First-principles data

[DFT-r2SCAN] Gd3SnN in Pm-3m, (111) surface: work function φ = 3.56 eV
[DFT-r2SCAN] Mn2Ga2Si in P-3m1, (01-12) surface: work function φ = 4.48 eV
[DFT-r2SCAN] Hf2Zr3N4(30-1) slab in C2/m: work function φ = 2.81 eV
[DFT-r2SCAN] Y4As3(01-15) slab in R-3m: work function φ = 3.39 eV
[DFT-r2SCAN] PrNiSn2(131) slab in Cmcm, no spin: work function φ = 3.98 eV
[DFT-r2SCAN] Pr2GeAs(101) slab in Cmcm: work function φ = 3.34 eV
[DFT-r2SCAN] Ti6Ga2C(10-11) slab in P-3m1: work function φ = 3.67 eV
[DFT-r2SCAN] Ti4PdCu(131) slab in Cmmm: work function φ = 4.16 eV
[DFT-r2SCAN] Sc2Au2Sn(111) slab in P4/mbm: work function φ = 3.82 eV
[DFT-PBEsol] Pd9ZnSb2(111) slab in P4/mmm: work function φ = 4.61 eV
[DFT-r2SCAN] A15 Nb3Ge in Pm-3n, (111) surface: work function φ = 3.78 eV
[DFT-r2SCAN] ZrWMo(011) slab in Imma: work function φ = 3.06 eV